Calculated properties

CsLaTe2 (P63/mmc) by PET-MAD-S 1.6 (machine-learned potential) => elastic constant C44 16.20 GPa, Poisson's ratio (Hill average) 0.251, longitudinal speed of sound in a polycrystal 2.898 km/s, transverse speed of sound in a polycrystal 1.670 km/s, elastic Debye temperature 157.0 K
ScV5 (Cmmm, No. 65), on the lattice of ScMo5 by HSE (remark: without LO-TO splitting) => highest zone-center phonon 296 cm-1